First-principles data

1. WNiO4 (P2/c, No. 13): HSE06, on the structure from r2SCAN+U ion-clamped dielectric constant 4.94